crystal; case; theory; energy relative to the unstrained cell [meV/atom]; mean in-plane stress, positive in tension [N/m]
PbHgSe2; sheet, -0.75% biaxial strain in its plane; PET-MAD-S 1.6 (machine-learned potential); 0.873; -0.464